Ba2CuGeSi2 (Fmmm); r²SCAN+rVV10; bulk modulus B0 58 GPa
spinel CdSc2S4; r²SCAN; bulk modulus B0 77 GPa